Simulation summary

- Pd15CuIn4 in P4/mmm: r²SCAN+D3(BJ)-ATM density of states within about 0.4 eV of the Fermi energy 0.742 states/eV per atom
- Ti3Ga5 in Pmmm, Ti-site Mn (Mn_Ti) (next to 8 Ga and 4 Ti), substituted fraction x = 1/12: GGA-PBEsol density of states within about 0.4 eV of the Fermi energy 0.536 states/eV per atom, spin polarization near EF 4.82 %, total magnetization of the cell 2.148 Bohr magnetons, maximum local spin moment 2.757 Bohr magnetons